Calculated properties

HSE06 on r2SCAN geometries run on melt-quenched amorphous InGaZnO4 (quench rate 270 K/ps), Zn atom (bonded to 5 O; to 3 O without the defect; 2.26 Å from the defect) at an O vacancy with one H 4.6 Å away (charge +1; as H on metal; the missing O was bonded to 1 In and 3 Zn; the metals nearest to the vacant site are Zn at 1.9 Å, Zn at 2.3 Å, In at 2.6 Å, Zn at 2.9 Å and Ga at 3.2 Å) (remark: such values missed their lab check; a learned potential made the glass; includes a lasting rearrangement of the glass) finished: C_Q (e²qQ/h) of ⁶⁷Zn = 28.6 MHz
r2SCAN on r2SCAN+rVV10 geometries run on pristine β-Si3N4(0001), O atom (bonded to C, and to Si of the surface; one of 2 alike) of intact adsorbed Mo(CO)6, adsorption density 0.67 nm⁻² (remark: the surface is metastable, as it has a lower form; at best metastable, as a reacted form is lower) finished: Bader charge on O in the ground state = -1.39 e, QTAIM charge of O in the presence of the core hole, including the hole's charge = -0.81 e, number of electrons gained by the adsorbate on core-hole formation from Bader analysis, which overestimates the charge transfer = 0.35